Crystal; Symmetry; Case; Theory; Remark; Result
CuPt6W; P4/mmm; Ag_Cu, on 1 of 4 sublattice sites; r2SCAN; -; DOS near EF (about ±0.4 eV) 0.666 states/eV per atom
TiAl2; I41/amd; Sn substituting for Ti, 1 in 8; PBEsol; -; substitution energy E_sub 2.48 eV
Al7Hf3Pd2; C2/m; neutral Pd_Hf (20-fold site), supercell size: 36 atoms; r2SCAN; -; "avg. 1NN radial relaxation around the defect (+ outward, − inward) 0.011 Å; maximum host-atom displacement 0.061 Å"
Al6Co2Ni3Pt; -; (100) thin film, thickness ≈ 12 Å, indexed as {102} in the underlying tetragonal cell, Ru substituted for the outermost Co; HSE12; -; calculated bandgap energy 0.00 eV
(010)-oriented Co3FeGe surface; Cmcm; film 14.1 angstroms in thickness; SevenNet-l3i5 (machine-learned potential); -; surface formation energy 2.41 J/m2
NbS3Se5W3; P3m1; P_S (site 1 of 3), on 1 of 9 sublattice sites; GFN1-xTB (tight binding); -; DOS near EF (about ±0.4 eV) 0.419 states/eV per atom
(001)-oriented Ag4O4Si surface; P4_2/n; film 9.3 angstroms in thickness; r2SCAN+SOC; -; electron affinity 5.60 eV
(100)-oriented InPd2Th2 surface; P4/mbm; film 3.9 angstroms in thickness; HSE03; doubtful: it includes the strain energy of another functional's geometry; surface formation energy 1.50 J/m2
AlCrMn; I4mm; Fe_Cr, on 1 of 9 sublattice sites; r2SCAN+rVV10; -; DOS near EF (about ±0.4 eV) 0.636 states/eV per atom
(110)-oriented Co3Ga2 surface; P4/mmm; film 5.9 angstroms in thickness; HSE03; doubtful: the cells may be in different spin or electronic states, so their differences needn't come from the stated change; E_vac − EF 4.29 eV
Ag6AlCu5; Amm2; neutral V_Cu (next to 4 Ag and 8 Cu), 36-atom supercell, referenced to the pure elements; MACE-MPA-0 (machine-learned potential); -; E_form 0.59 eV
CaMg3Zn; P2_1/m; -; MACE-MPA-0 (machine-learned potential); -; mean atomic volume 24.6 Å³ per atom
I3InK; R3; -; LDA; doubtful: it includes the strain energy of another functional's geometry; formation energy per atom -1.12 eV/atom
Al2CuPt3Ru; I4mm; -; MACE-MPA-0 (machine-learned potential); -; mean atomic volume 14.6 Å³ per atom
Ge2LaRh; Cmcm; -; vdW-DF2; doubtful: it includes the strain energy of another functional's geometry; formation energy per atom -0.61 eV/atom
α-O6SrTa2; -; As_O (site 2 of 4), on 1 of 24 sublattice sites; optB88-vdW; -; "M_tot per cell 1 Bohr magnetons; largest local spin magnetic moment μ_spin 0.485 Bohr magnetons"
(0001)-oriented Ti2W3 surface; R-3m; film 9.1 angstroms in thickness; PBEsol; -; surface formation energy 2.83 J/m2
Ge9C; Imm2; (100) surface, 7.7 Å film; r2SCAN; -; "average nearest-neighbor distance 2.249 Å; separation of the film's two opposite outermost atomic planes 6.931 Å; smallest interatomic separation 1.886 Å"
Sr2Ca2Mg; I4/mmm; (110) surface, 14.7 Å film; optB88-vdW; -; E_vac − EF 2.69 eV
Ge4N8SiSn; F-43m; neutral V_N (next to 3 Ge and 1 Si), 28-atom supercell, referenced to the pure elements; PBEsol; -; E_form 3.24 eV
(100)-oriented IO4Rb surface; I4_1/a; film 9.0 angstroms in thickness; PBEsol; -; electron affinity 5.29 eV
(111)-oriented Ca6OSn2 surface; Fm-3m; film 5.6 angstroms in thickness; r2SCAN; -; surface formation energy 0.86 J/m2
(010)-oriented Hg3SSe2 surface; Cc; film 12.8 angstroms in thickness; r2SCAN; -; "average nearest-neighbor distance 2.545 Å; separation of the film's two opposite outermost atomic planes 11.24 Å; smallest interatomic separation 2.479 Å"
stannite-type CdCu2SiTe4; -; Cr_Cd, on 1 of 4 sublattice sites; PBEsol+DMFT; -; "largest screened d-shell local moment in the paramagnetic phase 4.613 Bohr magnetons; largest instantaneous d-shell magnetic moment 4.660 Bohr magnetons"